{"compound": "SiC", "space_group": "P63mc", "system": "recoiling Si atom, 4H polytype, on one of the polytype's inequivalent sites, bonded to 4 C, 192-atom cell at 0 K, kicked along [1 -0.61 -0.39 0.7], 33° from pointing at a bonded neighbour, on a line that passes 0.7 Å from the Si atom 3.0 Å ahead", "method": "r2SCAN molecular dynamics", "remark": "not checked against measurements; from the kinematics of one head-on collision with a free atom", "E_min of Xe ions to transfer Ed (any surviving defect) [eV]": 133, "knock-on threshold Eth (incident electron energy, any stable defect) [keV]": 618}
{"compound": "MoC", "space_group": "P-6m2", "system": "Fe migration by the vacancy mechanism, on C's site, paired with a vacancy of C, rich limits set by the pure elements or spontaneous vacancies, ignoring other compounds", "method": "PBEsol on r2SCAN geometries", "remark": "the same calculation in r2SCAN missed its lab check; a lower path may be missing; diffusion in real samples may be far faster", "activation energy of diffusion with equilibrium vacancies, Mo-rich [eV]": 3.97, "activation energy of diffusion with equilibrium vacancies, C-rich [eV]": 4.42}